Simulation summary

Crystal, Symmetry, System, Theory, Result
WFeCl₆, P1, -, r²SCAN+U+rVV10, computed smallest direct gap 1.55 eV
Fe₄Sr₄O₁₁, C2/m, -, r²SCAN+U, ρ 5.32 g/cm³
Mo₂FeCaO₈, Immm, -, r²SCAN+U, ρ 2.84 g/cm³; energy relative to the most stable decomposition products 243 meV/atom
HfLi₂S₃, Immm, -, rev-vdW-DF2, weight loss as sulfur in the first decomposition step 11.1 %
Au₃Ba₂Ra₄As₃, P3̄m1, -, HSE06, computed smallest direct gap 1.08 eV
VGa₂La₂O₇F, P4bm, -, r²SCAN+U, ρ 5.16 g/cm³
FeMn₂Cl₆, P2₁2₁2, -, r²SCAN+U, formation energy -1.47 eV/atom
LiBrF4, P42/m, -, r²SCAN, formation energy -1.66 eV/atom
Tl₄CsBr₅, C2/m, -, r²SCAN+rVV10, atomic volume 32.5 Å³ per atom
LiTl2CoCl6, Fm-3m, -, r²SCAN+rVV10, net spin moment 0.00 Bohr magnetons per atom
SbBr4Cl, Cmcm, -, r²SCAN+D4, net spin moment 0.00 Bohr magnetons per atom
TiMn2B4, Immm, -, r²SCAN, largest site-resolved magnetic moment 2.35 μB; saturation magnetic polarisation J_s 0.90 T; magnitude of the spin polarisation of the Fermi-level density of states 2 %; energetic preference for ferromagnetism over the lowest-lying alternative ordering 24.3 meV per magnetic atom
Al₅Fe₇Y, Imm2, -, r²SCAN, net spin moment 1.17 Bohr magnetons per atom
TlOCl, Pmmn, -, optB86b-vdW, computed smallest direct bandgap minus fundamental bandgap of an isolated layer 0.27 eV; IP of the freestanding monolayer 7.64 eV; vacuum level difference across the freestanding monolayer 0.00 eV; computed band gap increase from bulk to freestanding monolayer 0.36 eV; areal magnetization of an isolated monolayer 0 μB per nm²
RuBaO₂N, P4/mmm, -, r²SCAN+rVV10, net spin moment 0.00 Bohr magnetons per atom
LiAlTe2, Pna21, -, r²SCAN, formation energy -0.85 eV/atom
Li15Gd2Cu3, P4/mmm, -, r²SCAN, largest site-resolved magnetic moment 7.17 μB; saturation magnetic polarisation J_s 0.00 T; magnitude of the spin polarisation of the Fermi-level density of states 0.0 %; energetic preference for ferromagnetism over the lowest-lying alternative ordering -39 meV per magnetic atom
HgCsCl₃, I4/mcm, start: r²SCAN, GW (G0W0 from r²SCAN), computed bandgap 1.88 eV
CoCs₂Cl₄, Pnma, -, r²SCAN, computed smallest direct gap 2.20 eV
HfLi₂N₂, P3̄m1, -, HSE06, formation energy -1.25 eV/atom
VPbO₃, P4/nmm, -, r²SCAN, computed bandgap 0.00 eV
Ga₅AlB₆O₁₈, P1̄, "gap: G0W0, wavelength: 265, thickness: 500", r²SCAN, computed Kane energy at the minimum direct band gap 2.64 eV
AuI₂, P2₁/c, -, r²SCAN+rVV10, ρ 7.62 g/cm³; energy of cohesion 2.25 eV/atom; density of states at the Fermi level 0.475 per eV per atom
RhPS, Pmn2₁, -, r²SCAN, computed bandgap 0.72 eV